DFT results

crystal  space group  case  method  bulk modulus [GPa]  expt.
AsI2RbSr2  P-6m2, hexagonal  -  PET-OMAD-S (machine-learned potential)  21  -
AlGaIn2O6  P-6m2, hexagonal  -  MACE-MPA-0 (machine-learned potential)  168  -
GeO6Sb2  P-31m, trigonal  -  LDA  114  -
C2SiSn  P3m1, trigonal  -  r2SCAN  173  -
HfV4Si3  I4/mcm  -  PET-OMAD-S (machine-learned potential)  171  -
double hexagonal close-packed magnesium  -  P63/mmc before relaxation  PBE  36  Mg (hcp, P63/mmc): bulk modulus 35.6 GPa (298 K, annealed)
Ag2PS4Tl  I-42m, tetragonal  -  PET-OMat-S (machine-learned potential)  37  -
Ge2TiV  Pmmm, orthorhombic  -  PET-MAD-S 1.6 (machine-learned potential)  128  -
Ni3Pd  Pmm2  -  PET-OMat-S (machine-learned potential)  187  -
rock-salt strontium sulfide  Fm-3m, cubic  -  PBEsol  53  bulk modulus 58 GPa
Al4As3Sb  Cm, monoclinic  -  LDA  69  -
Fe2LaO6Ru  R3, rhombohedral  -  SevenNet-l3i5 (machine-learned potential)  136  -